We ran r2SCAN+rVV10 on the 8-cation-layer CeO2(110) slab (fluorite, Fm-3m) in vacuum (after replacement of 2 O with 2 NH per 42 Å² on each of the two surfaces) (remark: not checked against measurements) and found that its average cation Bader charge in cation layer 1 from the surface (averaged over both surfaces) is 2.27 e, its average cation Bader charge in cation layer 2 from the surface (averaged over both surfaces) is 2.35 e, its average cation Bader charge in cation layer 3 from the surface (averaged over both surfaces) is 2.38 e and its average cation Bader charge in cation layer 4 from the surface (averaged over both surfaces) is 2.38 e.

We ran r2SCAN+rVV10 on a free-standing (100) slab of monoclinic (P21/c) Hf0.5Zr0.5O2 with 5 cation layers (bare, with alternating planes of hafnium and zirconium) (remark: not checked against measurements) and found that its cation Bader charge averaged over cation layer 1 (layer 1 at the face with the higher vacuum level) is 2.57 e, its cation Bader charge averaged over cation layer 2 (layer 1 at the face with the higher vacuum level) is 2.65 e, its cation Bader charge averaged over cation layer 3 (layer 1 at the face with the higher vacuum level) is 2.66 e, its cation Bader charge averaged over cation layer 4 (layer 1 at the face with the higher vacuum level) is 2.63 e and its cation Bader charge averaged over cation layer 5 (layer 1 at the face with the higher vacuum level) is 2.58 e.

When a free-standing (112) slab of tetragonal (P42/nmc) ZrO2 with 8 cation layers (Miller indices referred to a 3.6 × 3.6 × 5.2 Å cell, 3 HF adsorbed per 37 Å² surface cell on each side) is calculated with r2SCAN+rVV10 (remark: not checked against measurements; it may have no barrier to the lower form; only metastable), the average cation Bader charge in cation layer 1 from the surface (averaged over both surfaces) is 2.74 e, the average cation Bader charge in cation layer 2 from the surface (averaged over both surfaces) is 2.69 e, the average cation Bader charge in cation layer 3 from the surface (averaged over both surfaces) is 2.68 e and the average cation Bader charge in cation layer 4 from the surface (averaged over both surfaces) is 2.68 e.

We ran r2SCAN+rVV10 on an isolated HfO2(011) slab of 5 cation layers cleaved from the bulk polar orthorhombic Pmn21 phase (indexed on a 3.4 × 5.1 × 3.8 Å cell, with 1 × (OH⁻ added on the positive face and H⁺ added on the negative face) per 43 Å² cell, faces named by its polarization as cut) (remark: not checked against measurements; the film left that phase as it relaxed, and what it became depends on the search) and found that its average Bader charge per cation in cation layer 1 from the P+ surface is 2.63 e, its average Bader charge per cation in cation layer 2 from the P+ surface is 2.66 e, its average Bader charge per cation in cation layer 3 from the P+ surface is 2.65 e, its average Bader charge per cation in cation layer 4 from the P+ surface is 2.66 e and its average Bader charge per cation in cation layer 5 from the P+ surface is 2.64 e.

We ran r2SCAN+rVV10 on an isolated slab of 6 cation layers cut parallel to the (-201) plane of β-Ga2O3 (space group C2/m) (planes indexed in a 12.2 × 3.0 × 5.8 Å lattice, strained by -2% along both in-plane axes, bare surfaces) (remark: not checked against measurements) and found that its average cation Bader charge in cation layer 1 from the surface (averaged over both surfaces) is 1.94 e, its average cation Bader charge in cation layer 2 from the surface (averaged over both surfaces) is 1.93 e and its average cation Bader charge in cation layer 3 from the surface (averaged over both surfaces) is 1.95 e.

We ran r2SCAN+rVV10 on a free-standing TiO2(110) thin film (rutile, P42/mnm, 4 cation layers) (2×1 surface unit cell, area 38 Å², H2O adsorbed on both sides, 5 on each) (remark: not checked against measurements) and found that its average cation Bader charge in cation layer 1 from the surface (averaged over both surfaces) is 2.36 e and its average cation Bader charge in cation layer 2 from the surface (averaged over both surfaces) is 2.36 e.

When a free-standing GeO2(110) thin film (rutile, P42/mnm, 4 cation layers) (adsorbate-free) is calculated with r2SCAN+rVV10 (remark: not checked against measurements), the average cation Bader charge in cation layer 1 from the surface (averaged over both surfaces) is 2.52 e and the average cation Bader charge in cation layer 2 from the surface (averaged over both surfaces) is 2.59 e.

When a free-standing wurtzite (P6_3mc) ZnO(10-10) slab with 8 cation layers (adsorbate-free) is calculated with r2SCAN+rVV10 (remark: not checked against measurements), the average cation Bader charge in cation layer 1 from the surface (averaged over both surfaces) is 1.24 e, the average cation Bader charge in cation layer 2 from the surface (averaged over both surfaces) is 1.26 e, the average cation Bader charge in cation layer 3 from the surface (averaged over both surfaces) is 1.27 e and the average cation Bader charge in cation layer 4 from the surface (averaged over both surfaces) is 1.27 e.